DFT results

Ge2ZrSiO6 [P4/mmm] by DFT-LDA -> hole mass (harmonic mean over directions) 1.492 m_e
Ni2Ti2N3F3 [R3], +2% equibiaxial strain in (0001), other strain components zero by DFT (PBE) (remark: doubtful) -> hole mass (harmonic mean over directions) 3.490 m_e
gallium(II) sulfide [P63mc] by PBE+D3(BJ) -> hole mass (harmonic mean over directions) 0.388 m_e
sodium germanate [Cmc21], +3% equibiaxial strain in (001), other strain components zero by WC -> hole mass (harmonic mean over directions) 3.247 m_e